Calculated properties

With r²SCAN, we obtain for orthorhombic Sc₂Zr₃Zn₃ (space group Immm) a principal component of the electric field gradient at the scandium site of 3.30 ×10²¹ V/m², an asymmetry parameter of the electric field gradient at Sc of 0.39, a Sc quadrupolar coupling constant C_Q (absolute value) of 17.6 MHz and a position of the highest-frequency peak in the scandium NQR spectrum of 3.70 MHz. Calculations on monoclinic Cs₃CeSc₂Te₆ (space group C2/m) with r2SCAN+rVV10 yield an average volume per atom of 37.7 Å^3/atom.